[DFT (r2SCAN)] Hf2MnFe4Pt (Fd-3m): calculated density = 11.62 g/cc, signed distance to the hull of all other phases (positive above) = 222 meV atom⁻¹, energy of cohesion = 5.23 eV/atom, D(E_F) = 0.92 per eV per atom
[DFT (r2SCAN)] CuAuO2 (R-3m): calculated density = 10.31 g/cc, D(E_F) = 0.312 per eV per atom
[r²SCAN+rVV10] RbHg2Br5 (I4/mcm), no spin: calculated density = 5.29 g/cc, energy of cohesion = 2.08 eV/atom
[DFT (r2SCAN)] AgGaI4 (P-42c): calculated density = 4.53 g/cc, signed distance to the hull of all other phases (positive above) = -32 meV atom⁻¹, energy of cohesion = 2.31 eV/atom
[DFT (r2SCAN)] AgCaYTe3 (R3m): calculated density = 5.33 g/cc, signed distance to the hull of all other phases (positive above) = 27 meV atom⁻¹, energy of cohesion = 3.99 eV/atom
[DFT (r2SCAN)] LuRuGe (Pnma): calculated density = 10.84 g/cc, signed distance to the hull of all other phases (positive above) = 33 meV atom⁻¹, energy of cohesion = 5.59 eV/atom, D(E_F) = 0.77 per eV per atom
[r²SCAN+rVV10] Tl2HfCl6 (Fm-3m): calculated density = 5.49 g/cc, signed distance to the hull of all other phases (positive above) = -91 meV atom⁻¹, energy of cohesion = 3.98 eV/atom; vs experiment: density 5.25 g/cm³
[r²SCAN+U] Al3VO6 (P-1): calculated density = 4.24 g/cc
[r²SCAN+U] Y2MgFeO6 (P2_1/c): calculated density = 5.29 g/cc
[DFT (r2SCAN)] Lu13Ni6 (Im-3): calculated density = 9.99 g/cc, signed distance to the hull of all other phases (positive above) = 84 meV atom⁻¹, energy of cohesion = 4.65 eV/atom, D(E_F) = 0.97 per eV per atom
[DFT (PBE)] CrB-type VB (Cmcm): calculated density = 5.65 g/cc, signed distance to the hull of all other phases (positive above) = -53 meV atom⁻¹, energy of cohesion = 6.67 eV/atom, D(E_F) = 0.31 per eV per atom; vs experiment: density 5.62 g/cm³ (X-ray density)
[DFT (r2SCAN)] HfPdAl (P-62c): calculated density = 9.99 g/cc, signed distance to the hull of all other phases (positive above) = -28 meV atom⁻¹, energy of cohesion = 5.45 eV/atom, D(E_F) = 0.41 per eV per atom
[r²SCAN+U] K2FeO4 (Fd-3m): calculated density = 2.92 g/cc, signed distance to the hull of all other phases (positive above) = 211 meV atom⁻¹; vs experiment: K2FeO4 (Pnma): density 2.829 g/cm³
[r²SCAN+rVV10] BaGeF6 (R-3m): calculated density = 4.97 g/cc, signed distance to the hull of all other phases (positive above) = -125 meV atom⁻¹, energy of cohesion = 4.87 eV/atom; vs experiment: density 4.56 g/cm³
[DFT (r2SCAN)] PtIr3S6 (Pc): calculated density = 9.92 g/cc, signed distance to the hull of all other phases (positive above) = 97 meV atom⁻¹, energy of cohesion = 4.90 eV/atom, D(E_F) = 0.20 per eV per atom
[DFT (PBE)] K2Cd3Pb (P63/mmc): calculated density = 5.40 g/cc, signed distance to the hull of all other phases (positive above) = 29 meV atom⁻¹, energy of cohesion = 1.28 eV/atom, D(E_F) = 0.61 per eV per atom
[DFT (r2SCAN)] TaMnFeBe (F-43m): calculated density = 9.82 g/cc, energy of cohesion = 4.85 eV/atom, D(E_F) = 0.429 per eV per atom
[r²SCAN+rVV10] AgVP2S6 (P2/c): calculated density = 3.35 g/cc, signed distance to the hull of all other phases (positive above) = -18 meV atom⁻¹, energy of cohesion = 3.90 eV/atom
[r²SCAN+U] MnFe2TcO6 (Pc): calculated density = 5.63 g/cc, signed distance to the hull of all other phases (positive above) = 39 meV atom⁻¹
[DFT (r2SCAN)] Fe2HfAl (Fm-3m): calculated density = 9.16 g/cc, signed distance to the hull of all other phases (positive above) = 153 meV atom⁻¹, energy of cohesion = 4.99 eV/atom, D(E_F) = 0.90 per eV per atom
[DFT (r2SCAN)] LiMn2Ga2As4 (C2): calculated density = 4.74 g/cc, energy of cohesion = 3.19 eV/atom, D(E_F) = 0.24 per eV per atom
[DFT (PBE)] Na2LaIO6 (P21): calculated density = 4.86 g/cc, signed distance to the hull of all other phases (positive above) = -71 meV atom⁻¹, energy of cohesion = 4.30 eV/atom
[DFT (r2SCAN)] Cs3PbO3I (P6_3/m): calculated density = 4.79 g/cc, signed distance to the hull of all other phases (positive above) = 40 meV atom⁻¹, energy of cohesion = 3.25 eV/atom
[DFT (r2SCAN)] Ca3Mn4Si4 (I4/mmm): calculated density = 3.54 g/cc, signed distance to the hull of all other phases (positive above) = -6 meV atom⁻¹, energy of cohesion = 3.94 eV/atom, D(E_F) = 0.18 per eV per atom